crystal & symmetry & system & method & remark & result \\
\hline
orthorhombic HfGeO$_4$(010) & Cmmm & 13.4 Å thick layer & HSE06@PBE & - & electron affinity χ 5.67 eV \\
hexagonal CoPd(11-20) & P-6m2 & 5.3 Å thick layer & PBEsol & - & surface energy per unit area 2.11 J/m^2 \\
L11 PtCu & R-3m & (11-20) surface, 8.2 Å film & PBE & - & surface energy per unit area 1.90 J/m^2 \\
monoclinic ordered Ge$_{0.375}$Si$_{0.625}$ & Cm & - & PBE & doubtful & m$_e$* 0.27 mₑ \\
monoclinic ordered Sn$_{0.5}$Ge$_{0.5}$Se & P2$_1$/m & - & PBEsol & - & theoretical smallest valence-to-conduction band gap at the same k-point 0.775 eV \\
tetragonal RuPt$_4$ & I4/mmm & neutral v$_{\mathrm{Pt}}$ (next to 8 Pt and 4 Ru), Pt-rich limit, 25-atom supercell & PBE & - & formation energy 1.54 eV \\
trigonal Al$_5$BN$_4$P$_2$ & P3m1 & neutral v$_{\mathrm{Al}}$ (site 3 of 5), pure-element reservoirs, 36-atom supercell & PET-OMat-S (machine-learned potential) & - & formation energy 1.86 eV \\
trigonal HfSeTe & P3m1 & neutral v$_{\mathrm{Hf}}$ (next to 6 Se), periodic cell with 36 atoms & PBE+D3(BJ) & - & mean radial shift ⟨Δr⟩ of the defect's first neighbours (negative if inward) -0.007 Å; maximum host-atom displacement 0.135 Å \\
cubic V$_4$Co$_4$SnSi$_3$ & P-43m & - & PBE & - & longitudinal sound speed in the polycrystalline material 6.879 km/s; transverse sound velocity v$_t$ of the polycrystalline aggregate 3.781 km/s; Debye temperature from elastic constants 520.6 K \\
monoclinic ordered InAs$_{0.8}$Sb$_{0.2}$ & Cm & neutral Sb$_{\mathrm{i}}$, pure-element reservoirs, 30-atom supercell & SevenNet-l3i5 (machine-learned potential) & - & formation energy 2.44 eV \\
NaLiTa2O6 & Cmmm & - & MACE-MPA-0 (machine-learned potential) & - & incompressibility 144 GPa \\
tetragonal Li$_2$PtF$_6$(001) & P4$_2$/mnm & 13.7 Å thick layer & LDA & - & electron affinity χ 4.54 eV \\
c-Si(111) & - & H-terminated 9.4 Å slab & PET-OMat-S (machine-learned potential) & - & surface energy referenced to the bulk and molecular H$_2$ 0.063 J/m^2 \\
marcasite FeTe$_2$(001) & Pnnm & 9.6 Å thick layer & optB88-vdW & - & E$_{vac}$ − E$_F$ 4.61 eV \\
AlB2-type LuSi$_2$(11-20) & - & 6.1 Å thick layer & PBEsol & - & theoretical band-gap energy 0.00 eV \\
hexagonal FeBC(10-10) & P6$_3$mc & 7.1 Å thick layer & PBE & doubtful: the cells may differ in a second way, such as a distortion that only some of them made, so their differences needn't come from the stated change & near-Fermi-level density of states (DOS, window half-width ≈ 0.2 eV) 0.549 states/eV per atom; spin polarization around the Fermi energy -43.30 %; largest on-site spin moment 2.623 Bohr magnetons \\